Calculated properties

crystal, symmetry, system, theory, result
La2AuZnSi2, P-6m2, "(11-20) surface, 6.4 Å film", DFT (PBEsol), electronic DOS in a window of about ±0.2 eV centered on the Fermi energy 0.657 states/eV per atom
monoclinic Ta3MoAs3P, "Cm, No. 8", "neutral Ta vacancy defect (Vac_{Ta}) (site 3 of 3), relative to the pure elements, supercell of 24 atoms", PET-OMat-S (machine-learned potential), formation enthalpy 2.01 eV